First-principles data

Formula & System & Theory & Remark & Result \\
\hline
α-quartz silica & sulfur-on-oxygen substitution neighboring a gallium-on-silicon substitution (S$_\text{O}$–Ga$_\text{Si}$), net charge +1 e & r2SCAN & such values missed their lab check & initial-state chemical shift of the oxygen 1s binding energy, referenced to the perfect lattice, for the atom with the higher value of 2 distinct kinds lying 4.0 Å from the centre of the defect 1.21 eV; initial-state chemical shift of the silicon 2p binding energy for one atom 4.2 Å from the centre of the defect, referenced to the perfect lattice 1.38 eV; initial-state chemical shift of the oxygen 1s binding energy for one atom 4.2 Å from the centre of the defect, referenced to the perfect lattice 0.72 eV \\
baddeleyite-type hafnia & iridium-on-hafnium substitution (Ir$_\text{Hf}$), net charge -3 e & r2SCAN & such values missed their lab check & initial-state O 1s core-level binding-energy shift relative to the perfect crystal (single atom 2.0 Å from the defect center, lower value of the 2 inequivalent sites at that distance) -0.48 eV; initial-state chemical shift of the oxygen 1s binding energy, referenced to the perfect lattice, for the atom with the higher value of 2 distinct kinds lying 2.0 Å from the centre of the defect -0.42 eV; initial-state O 1s core-level binding-energy shift relative to the perfect crystal (single atom 2.1 Å from the defect center, lower value of the 2 inequivalent sites at that distance) -0.43 eV; initial-state chemical shift of the oxygen 1s binding energy, referenced to the perfect lattice, for the atom with the higher value of 2 distinct kinds lying 2.1 Å from the centre of the defect -0.30 eV; initial-state O 1s core-level binding energy shift relative to pristine bulk for an atom 3.1 Å from the defect center (3rd highest value among 3 inequivalent site types at that distance) -1.19 eV; O 1s BE(defective) − BE(pristine), initial state only, single atom, 2nd highest value of 3 kinds of site at 3.1 Å from the defect centre -1.13 eV \\